{"formula": "tetragonal Mg2BiSbN4", "sg": "I-4m2", "xc": "PBE+D3(BJ)", "density of electronic states g(E) within roughly 0.4 eV on either side of the Fermi level [states/eV per atom]": 0.182}
{"formula": "trigonal TaSiC2", "sg": "P3m1", "xc": "SCAN", "density of electronic states g(E) within roughly 0.4 eV on either side of the Fermi level [states/eV per atom]": 0.387}